Calculated properties

triclinic Ta4HfV3C6 (space group P1) by SevenNet-l3i5 (machine-learned potential) → volume per atom 11.9 Å^3/atom
orthorhombic NaFeF3 (space group Pnma), (100) surface plane, film thickness 8.5 Å by WC → net magnetic moment μ 0.80 μ_B/atom
orthorhombic Al2NP (space group Pmc2_1) by r2SCAN meta-GGA → computed width of the largest electronic gap close to EF 0.994 eV, computed energy gap between occupied and unoccupied states 0.994 eV
rhombohedral MnFe2Ni2 (space group R-3m), (0001) surface plane, film thickness 12.0 Å by BEEF-vdW → near-Fermi-level density of states (DOS, window half-width ≈ 0.2 eV) 1.003 states/eV per atom, spin polarization near the Fermi level -66.54 %, maximum atom-resolved spin moment 3.327 μ_B